- Ga6CoSr (P4/mmm, no. 123): DFT-r2SCAN mean Bader basin volume V_Bader of Sr 18.5 Å³, mean Bader basin volume V_Bader of Co 14.8 Å³, mean Bader basin volume V_Bader of Ga 18.7 Å³
- Cr2BaAsO10 (P-1, no. 2): DFT-r2SCAN mean atoms-in-molecules (AIM) charge on Ba 1.74 e, mean atoms-in-molecules (AIM) charge on Cr 2.20 e, mean atoms-in-molecules (AIM) charge on As 2.82 e, mean atoms-in-molecules (AIM) charge on O -0.90 e
- Fe2Pd6Ga (C2/m): DFT-r2SCAN total magnetic moment per atom 0.84 μB per atom
- TaSrO2N (Cc, no. 9): r2SCAN + spin-orbit coupling valence-band spin splitting 3 meV, spin splitting of the conduction band 10 meV, spin-splitting strength α in the conduction band 0.21 eV Å
- HgGeF5 (P-1, no. 2): r2SCAN+rVV10 effective hole mass along a direction tilted 15° from the normal to the b–c plane 2.5 m0, effective mass of holes at 15° to the b-axis 4.2 m0, effective hole mass along a direction tilted 8° from the normal to the a–b plane 24 m0
- C12H24Br2N6S3Zn (R3, no. 146): r2SCAN+rVV10 energy separation ΔE to the next valence band 0.01 eV
- Mg2CaF6 (C2/m, no. 12): DFT-r2SCAN atomic volume 13.1 A^3/atom
- CuPd2Ti (I4/mmm, no. 139): DFT-r2SCAN electric field gradient V_zz at Ti -1.28 ×10²¹ V/m², asymmetry parameter η of the Ti EFG tensor 0.00, magnitude of C_Q(Ti) 7.66 MHz, highest ν_NQR(Ti) 1.64 MHz, electric field gradient V_zz at Pd 3.39 ×10²¹ V/m², asymmetry parameter η of the Pd EFG tensor 0.00
- AuLaSi (I-4m2, no. 119): DFT-r2SCAN calculated E_g 0.00 eV
- AuPt2Ir (R-3m, no. 166): DFT-r2SCAN interband ε_2 averaged over 800–2500 nm 80
- ReHg2F6 (P-31m, no. 162): r2SCAN+rVV10 electronic DOS at the Fermi energy 0.37 per eV per atom
- InPtRuSc (F-43m, no. 216): DFT-r2SCAN CIELAB lightness 72, colour parameter a* 3, CIELAB b* -1, C* value in CIELAB color space 3
- Zn2Mg2Ca3 (C2/m, no. 12): DFT-r2SCAN elastic stiffness constant C11 53.9 GPa, elastic stiffness constant C12 28.4 GPa, elastic stiffness constant C13 17.6 GPa, elastic stiffness constant C22 42.5 GPa, elastic stiffness constant C23 29.5 GPa, elastic stiffness constant C33 43.4 GPa
- Ni4LaP2 (P4_2/mnm, no. 136): DFT-r2SCAN unscreened plasma frequency 2.62 eV, root-mean-square Fermi velocity 2.05 ×10⁵ m/s, ρλ 16.7 ×10⁻¹⁶ Ω m², lowest plasma frequency ω_p 2.44 eV, maximum Drude plasma frequency 2.95 eV, figure of merit ρλ along the optimal transport axis 15.3 ×10⁻¹⁶ Ω m²
- quadruple perovskite Mn4Cu3CaO12 (Im-3, no. 204): r2SCAN+U minimum Mn–O interatomic distance 1.90 Å, minimum Cu–O interatomic distance 1.95 Å, minimum Ca–O interatomic distance 2.54 Å
- SnInF3 (Cm, no. 8): r2SCAN+rVV10 average electron effective mass 0.71 m0
- In2Ni2Mg (P-3m1, no. 164): DFT-r2SCAN interband ε_2 averaged over 800–2500 nm 16
- CuTl2LiSe2 (Ibam, no. 72): r2SCAN+rVV10 hole DOS mass m_dh 1.7 m0, effective density of states in the valence band at 300 K 5.3e+19 cm^-3, energy separation ΔE to the next valence band 0.15 eV
- perovskite RuPbO3 (Pnma, no. 62): DFT-r2SCAN O 2p orbital occupancy per atom 4.9, occupied O 2p band center relative to the Fermi level -4.49 eV
- Ba2ZnHfSe5 (Cmc21): r2SCAN+rVV10 mean Bader basin volume V_Bader of Ba 26.4 Å³, mean Bader basin volume V_Bader of Zn 14.8 Å³, mean Bader basin volume V_Bader of Hf 13.7 Å³, mean Bader basin volume V_Bader of Se 33.5 Å³
- Cr2EuCaO6 (Pmn2_1, no. 31): r2SCAN+U μ_0M 1.18 T, spin polarization at the Fermi level 100 %
- SnZn (P6_3/mmc, no. 194): DFT-r2SCAN Fermi-level density of states g(E_F) in the presence of SOC 0.38 per eV per atom
- Pd4Hf3Si4 (Immm, no. 71): DFT-r2SCAN bulk modulus K 182 GPa
- GeV2I6 (C2/m): r2SCAN+U+rVV10 mean atoms-in-molecules (AIM) charge on Ge 0.75 e, mean atoms-in-molecules (AIM) charge on V 1.22 e, mean atoms-in-molecules (AIM) charge on I -0.53 e
- Cs3TlCl6 (P21/c): r2SCAN+rVV10 electric field gradient V_zz at Tl 3.25 ×10²¹ V/m², asymmetry parameter η of the Tl EFG tensor 0.18
- MnCrAs2 (P-3m1, no. 164): DFT-r2SCAN electronic DOS at the Fermi energy 0.35 per eV per atom
- Sn3Y5 (P6_3/mcm, no. 193): DFT-r2SCAN bulk modulus K 66 GPa
- La2NI3 (C2/m, no. 12): r2SCAN+rVV10 electron effective mass along [010] 0.83 m0, effective electron mass at 19° to the a direction 1.8 m0, electron effective mass at 19° from c* 3.0 m0
- Na6AgCl8 (Fm-3m): DFT-r2SCAN electric field gradient V_zz at Na 0.17 ×10²¹ V/m², asymmetry parameter η of the Na EFG tensor 0.44, magnitude of C_Q(Na) 0.420 MHz, highest ν_NQR(Na) 0.216 MHz, electric field gradient V_zz at Ag 0.00 ×10²¹ V/m²
- MoF3 (Pm-3m, no. 221): r2SCAN+U elastic shear modulus 37.2 GPa, Young's modulus E 99.6 GPa, ν 0.34, density 3.66 g/cc, bulk modulus −V(∂P/∂V) 102 GPa, universal elastic anisotropy (A_U) 13 [expt.: MoF3 (R-3c): density 4.64 g/cm³]
- Rh2Co (P-3m1, no. 164): DFT-r2SCAN total magnetic moment per atom 0.00 μB per atom
- In4ZnPt (P4/mmm, no. 123): DFT-r2SCAN (remark: metallic, and in good metals electrons carry most of the heat) bulk-to-shear modulus ratio 2.40, v_l 3.55 km/s, transverse sound velocity 1.84 km/s, average acoustic velocity 2.06 km/s, Θ_D 218 K, glass limit of κ_lat 0.51 W/mK